Calculated properties

Compound; Symmetry; System; Functional; Remark; Result
m-hafnium oxide; -; (Sc_Hf + Liᵢ) complex, charge +1, spin 1/2, about C1 symmetry, nucleus: O with 3 Hf at 2.04 to 2.16 Å, 2.73 Å from the atom with the most spin; HSE06; the sign means little, as η is near 1; "quadrupole coupling eQVzz/h of ¹⁷O 0.99 MHz; field-gradient asymmetry η 0.95"
a shorted capacitor of wurtzite Al0.67Sc0.33N (0001) between Mo(110) electrodes; -; 8 cation planes thick, ordered alloy with zigzag chains of the rarer cation, bcc Mo strained to fit the film, abrupt single-domain model, with 1/3 N added for each outermost cation at its top interface, polarized toward the top interface; r2SCAN+rVV10; not checked against measurements; out-of-plane electric field in the film (negative if it opposes the polarization) 3.0 MV/cm
surface-hydroxylated anatase TiO₂(001) (4.7 OH_t/nm²); -; Si atom (bonded to 2 N and 2 C) of intact adsorbed SiMe2(NMe2)2, surface concentration Γ = 0.78 nm⁻²; r2SCAN ΔSCF on r2SCAN+rVV10 geometries; "its lab check passed, but had no case like this; the real surface's full reconstruction is left out; at best metastable, as a reacted form is lower"; core-level Si 2p3/2 binding energy (from the vacuum level of the adsorbate-free surface, calibrated to one measured line) 106.13 eV
clean Si₀.₅Ge₀.₅(100)-p(2×2) with buckled dimers; -; "Al atom (in CH3AlCl; bonded to C and Cl, and to Ge of the surface) of reacted AlMe2Cl (split into CH3AlCl (on Ge and Si) and CH3 (on Si)), surface concentration Γ = 0.82 nm⁻²"; PBEsol ΔSCF on r2SCAN+rVV10 geometries; "its lab check passed, but had no case like this; one random arrangement of the alloy; its calibration, in a metal, may not carry over; other products may be lower"; core-level Al 2p3/2 binding energy (from the vacuum level of the adsorbate-free surface, calibrated to one measured line) 79.02 eV
[Cr(HSO₄)(H₂O)₅]²⁺ in aqueous solution; -; "octahedral, quartet, ligand bound by 1 sulfuryl O, protonated at sulfuryl O; ligand, in any protonation state: sulfate"; ωB97M-V/SMD//B3LYP-D4 with no outer waters; -; "HOMO energy -11.439 eV; LUMO energy (may be a diffuse state) -0.558 eV; continuum solvation energy -1148.4 kJ/mol; dipole moment (about the center of mass) 29.32 D"
sinoite (disilicon dinitride oxide); -; P_Si defect, total magnetic moment 0 μB for q = -1 and 1 μB for q = -2; r²SCAN; "it has rearranged away from the named sites; one charge is never the lowest (negative U); such barriers missed their lab check, and real ones can be far lower"; classical capture barrier from the configuration-coordinate curves (electron capture at charge -1) 0.66 eV
amorphous Ga-Zn mixed oxide with a molar Ga-to-Zn ratio of 5:1; -; "O atom (bonded to 3 Ga; to 2 Ga and 1 Zn without the defect; 2.55 Å from the defect) at interstitial H (charge -1; as H on metal; nearest metals Ga at 1.6 Å, Ga at 2.1 Å, Ga at 2.5 Å, Ga at 3.0 Å and Ga at 3.7 Å)"; r²SCAN; "not checked against measurements; a learned potential made the glass; usually not the lowest form at this charge; includes a lasting rearrangement of the glass; without the cell's charged background, about 0.2 eV higher per unit of positive charge; with the core hole its sign may differ"; "initial-state O 1s binding-energy shift (relative to its element's mean in the defect-free film) -0.02 eV; initial-state O 1s binding-energy shift (relative to the same atom without the defect) 0.02 eV"
zinc-blende GaAs; F-43m; interstitial N, in its lowest form at each charge; r²SCAN; "the spin is unsure; one charge would lose its carrier to a band"; "transition level above valence band (+1/0) -0.25 eV; pressure coefficient of the transition level's height above the valence band (+1/0) -8 meV/GPa; pressure coefficient of the transition level's depth below the conduction band (+1/0) 119 meV/GPa"
monoclinic P21/c Hf₀.₅Zr₀.₅O₂ co-doped with Ge (6.25%) and Ce (6.25%) on the cation sublattice; -; zero stress, one Hf₁₄Zr₁₄Ge₂Ce₂O₆₄ special quasirandom structure (SQS); r²SCAN; not checked against measurements; energy relative to the polar Pca21 phase -36.8 meV per formula unit
wurtzite gallium nitride; P6₃mc; (P_N + Beᵢ) complex, charge +1, spin 1/2, about Cs symmetry, nucleus: Ga with 3 N at 1.92 Å and 1 P at 2.24 Å, 4.3 Å from the atom with the most spin; r2SCAN on HSE06 geometries; this charge is never the stable one; "quadrupole coupling eQVzz/h of ⁶⁹Ga 23.6 MHz; net spin on the atom (in its Voronoi cell) 0.025 electrons"
As on the Si site at the Pnma NiSi(010)/Ta-terminated WC-type TaN(0001) coincidence interface; -; areal solute density 1/1.42 nm⁻², commensurate 5:19 surface cells, θ = 7.4°, ε(TaN) = 3.5%, -3%; r²SCAN; "not checked against measurements; an idealized interface, with no sites tried inside the TaN; the host has moments that may be an artifact; the conductor would break within itself first"; free-surface segregation energy from a substitutional site in bulk NiSi (negative if bound) (solute on the NiSi fracture surface) -1.43 eV
amorphous In-Zn mixed oxide with a molar In-to-Zn ratio of 5:1; -; "O atom (bonded to 4 In; 3.87 Å from the defect) at interstitial H (charge +1; as a hydroxyl; nearest metals In at 2.7 Å, Zn at 2.7 Å, In at 2.8 Å, In at 2.9 Å and In at 3.2 Å)"; r²SCAN; "such values missed their lab check; a learned potential made the glass; includes a lasting rearrangement of the glass"; "quadrupole coupling C_Q of ¹⁷O 1.96 MHz; field-gradient asymmetry η 0.46"
F-terminated Si(100)-(2×1), one F per dimer atom; -; "etch step (*Si)SiF3 + Cl(g) → *Si• + SiClF3(g) (Cl• breaking the last Si-Si back bond; once the site has reacted with 2 F2), surface unit cell of 1.18 nm²"; transition-state theory on HSE06-D3(BJ)//r2SCAN+rVV10 with a ωB97M-V cluster correction; "r2SCAN+rVV10 missed its lab check on barriers; a barrierless path may exist; its electronic state is in doubt; semilocal DFT tends to lower or remove radicals' barriers; without the halogen atom's spin-orbit coupling"; "log10 of the rate of crossing the barrier in s⁻¹ (from the gas at 1 Torr, per free site, 25 °C) -1.1; log10 of the rate of crossing the barrier in s⁻¹ (from the gas at 1 Torr, per free site, 250 °C) 1.2; log10 of the rate of crossing the barrier in s⁻¹ (from the gas at 1 Torr, per free site, 600 °C) 2.5"
(011̄2) GaF₃ at the fivefold site; -; reaction Ga(OiPr)2* + F* + iPrOH(g) → Ga(OiPr)3* + HF(g) at a top Ga atom (originally bonded to 5 F), surface unit cell of 2.01 nm²; HSE06-D3(BJ)//r2SCAN+rVV10; "not checked against measurements; a state is an ion pair, not a neutral adsorbed molecule; a state may be metastable"; reaction energy of the ligand's uptake 0.23 eV
cubic Rh (rhodium); Fm3̄m; S on Rh's site at the 1/2⟨110⟩ edge dislocation, b = 1/2⟨110⟩, line direction ⟨112⟩, slip plane (111), defect spacing of 9.3 Å along the line; PBEsol; the same calculation in r2SCAN missed its lab check in other metals; binding energy to the dislocation (positive if they attract) 1.00 eV
first transition state in the aqueous cleavage of the Si-N bond of Si(OSiH3)3-NHSiH3 (a cluster model of silicon oxynitride) by water (helped by NH3); -; "3 further explicit waters, etchant at 1 mol/L, associative path; at this point: Si-O forms"; B3LYP-D4/C-PCM; -; "Si-N distance (bond to the leaving group) 1.709 Å; magnitude of the imaginary frequency 96 cm-1; Si-O distance (forming bond) 2.264 Å; angle between the forming bond and the bond to the leaving group 82 degrees"